DFT results

formula & symmetry & functional & result \\
\hline
AuSi & Cmcm & r2SCAN meta-GGA & solar absorptance α_s (opaque) 55 %; visible light transmission (VLT) through a 10 nm film 22 %; hyperbolic spectral bandwidth Δ(ħω) 0.00 eV; mean imaginary dielectric constant ε₂ due to interband transitions at wavelengths of 800 to 2500 nm 11 \\
Zr2NbB6 & P6/mmm & r2SCAN meta-GGA & ħω_p (intraband, unscreened) 6.28 eV; smallest principal Drude plasma energy ħω_p 5.58 eV; first (lowest) plasmon energy 21.65 eV; solar absorptance α_s (opaque) 40 %; visible light transmission (VLT) through a 10 nm film 25 %; hyperbolic spectral bandwidth Δ(ħω) 0.00 eV \\
Fe3NbV2P6O24 & R3, no. 146 & r²SCAN+U & EFG V_zz (Nb) -1.33 ×10²¹ V/m²; Nb-site field-gradient asymmetry parameter 0.00; Nb NQCC (absolute value) 10.3 MHz; highest pure quadrupole resonance frequency of niobium 1.72 MHz \\
PtIrYSi2 & P4/nmm, no. 129 & r2SCAN meta-GGA & plasma energy ħω_p 4.15 eV; root mean square (RMS) electron velocity on the Fermi surface 6.34 ×10⁵ m/s; ρ_0λ product 18.4 ×10⁻¹⁶ Ω m²; smallest principal plasma frequency 2.32 eV; maximum plasma frequency 4.81 eV; product of bulk resistivity and mean free path (ρ_0λ) along the optimal axis 13.6 ×10⁻¹⁶ Ω m² \\
PaLi6O6 & R-3m, no. 166 & r2SCAN meta-GGA & N(E_F) including spin-orbit coupling 0.29 per eV per atom \\
β-SnF2 & P212121 & r2SCAN meta-GGA & electron DOS mass m_de 1.4 m₀; N_c at 300 K 4.3e+19 per cm³; E_CB2 − E_CB1 0.00 eV; effective hole mass 1.6 m₀; hole DOS effective mass 1.5 m₀; N_v at 300 K 4.7e+19 per cm³ \\
NpTl2Cs3Br9 & P-3m1, no. 164 & r²SCAN+rVV10 & m_e* in the ab plane 12 m₀; electron m* (∥ c) 29 m₀ \\
In2La5Si & Pbam, no. 55 & r2SCAN meta-GGA & interband contribution to ε_2 at 3 eV 12; interband contribution to ε_2 at 5 eV 5.7 \\